DFT results

DFT-r2SCAN predicts that Mg4GaSn2 in I4/mmm, no. 139 has a CIELAB lightness L* of 86, a redness (a*) of 1, a CIE 1976 b* coordinate of 1 and a chroma C* of 2.
DFT-r2SCAN predicts that CuAg6Au5 in Immm, no. 71 has a CIELAB lightness L* of 92, a redness (a*) of 0.00, a CIE 1976 b* coordinate of 30 and a chroma C* of 30.
DFT-r2SCAN predicts that CaIrInGa in C2/m, no. 12 has a CIELAB lightness L* of 75, a redness (a*) of 0.00, a CIE 1976 b* coordinate of 2 and a chroma C* of 2.
DFT-r2SCAN gives Zr3C2S in P63/mmc, no. 194 a CIELAB lightness L* of 72, a redness (a*) of 3, a CIE 1976 b* coordinate of 12 and a chroma C* of 12.
r2SCAN+rVV10 predicts that Cu2Sb2S5 in C2/m has a CIELAB lightness L* of 63, a redness (a*) of 0.00, a CIE 1976 b* coordinate of -6 and a chroma C* of 6.
DFT-r2SCAN predicts that CaAu4In in Cmcm has a CIELAB lightness L* of 88, a redness (a*) of -1, a CIE 1976 b* coordinate of 8 and a chroma C* of 8.
DFT-r2SCAN predicts that HfMnCo2 in Fm-3m, no. 225 has a CIELAB lightness L* of 76, a redness (a*) of 2, a CIE 1976 b* coordinate of -3 and a chroma C* of 4.
DFT-r2SCAN gives Ag2Au3Sn2 in C2/m a CIELAB lightness L* of 87, a redness (a*) of 0.00, a CIE 1976 b* coordinate of 0.00 and a chroma C* of 0.00.